DFT results

compound & space group & functional & result \\
\hline
CsLuF$_4$ & Cmcm & r2SCAN meta-GGA & formation energy from the elements -3.9 eV/atom \\
Dy$_3$CuGeSe$_7$ & P6$_3$ & r2SCAN, of the electrons alone, at long wavelengths & optical index n 2.910; double refraction 0.030 \\
NaInS$_2$ & I-42d & r2SCAN meta-GGA & formation energy from the elements -1.1 eV/atom \\
NbIrSi & Pnma & r2SCAN meta-GGA & ρ$_{calc}$ 11.72 g/cm3; E$_{hull}$ (compound itself excluded from the hull) -209 meV atom⁻¹; cohesive energy 7.01 eV/atom; density of states at the Fermi energy 0.19 per eV per atom \\
Rb$_2$MnCl$_6$ & Fm-3m & r2SCAN+U+rVV10 & m*$_{DOS}$,e 1.36 m_e; minimum CB to CB+1 separation ΔE$_{min}$ around the CBM 0.29 eV; smallest principal value of the conduction-band effective mass tensor 1.28 m_e; electron effective mass in the heaviest direction 1.28 m_e; splitting between the lowest and next conduction bands at the conduction band minimum 0.40 eV; m*$_{DOS}$,h 7.11 m_e \\
AuBi & P6$_3$/mmc & r2SCAN meta-GGA & total magnetic moment per atom 0.0 μB/atom \\
Ra$_2$SmTaO$_6$ & Fm-3m & r2SCAN meta-GGA & formation energy from the elements -3.4 eV/atom \\
RbMn$_2$PSe & I4mm & r2SCAN+rVV10, averaged at 300 K & mean hole effective mass m$_h$* 0.50 m_e \\